First-principles data

At the r2SCAN on HSE06 geometries level, substitutional zinc on the aluminum site complexed with substitutional zinc on the aluminum site in alpha-Al2O3 (R-3c) (charge 0, spin 1, about Ci symmetry, nucleus: Zn with 6 O at 1.91 to 2.16 Å, part of the defect, 1.98 Å from the atom with the most spin, mean of 2 alike) (remark: HSE06, which gave the structure, may spread the hole too far; the isotropic part lacks core polarization) shows an isotropic part of the zinc-67 hyperfine coupling of -26.1 MHz and an axial component (A∥ − A_iso)/2 of the ⁶⁷Zn hyperfine tensor of 1.75 MHz. According to r2SCAN on HSE06 geometries, substitutional zinc on the aluminum site complexed with substitutional zinc on the aluminum site in AlN (charge 0, spin 1, about Cs symmetry, nucleus: Zn with 4 N at 1.97 to 2.20 Å, part of the defect, 2.2 Å from the atom with the most spin) (remark: sensitive to the k-mesh; the isotropic part lacks core polarization) has an isotropic part of the zinc-67 hyperfine coupling of -23.0 MHz and an axial component (A∥ − A_iso)/2 of the ⁶⁷Zn hyperfine tensor of 4.63 MHz. At the hybrid DFT (HSE06) level, a missing zinc atom complexed with substitutional silver on the zinc site in OZn (charge 0, spin 1/2, about Cs symmetry, nucleus: Zn with 4 O at 1.94 to 2.01 Å, 2.01 Å from the atom with the most spin) (remark: the isotropic part lacks core polarization) shows an isotropic part of the zinc-67 hyperfine coupling of -17.4 MHz and an axial component (A∥ − A_iso)/2 of the ⁶⁷Zn hyperfine tensor of -1.52 MHz. According to PBEsol on HSE06 geometries, a missing nitrogen atom complexed with substitutional zinc on the gallium site in GaN (charge +1, spin 1/2, about Cs symmetry, nucleus: Zn with 3 N at 1.95 to 1.96 Å, part of the defect, 3.5 Å from the atom with the most spin) (remark: this charge is never the stable one; the isotropic part lacks core polarization) has an isotropic part of the zinc-67 hyperfine coupling of 0.47 MHz and an axial component (A∥ − A_iso)/2 of the ⁶⁷Zn hyperfine tensor of 3.46 MHz.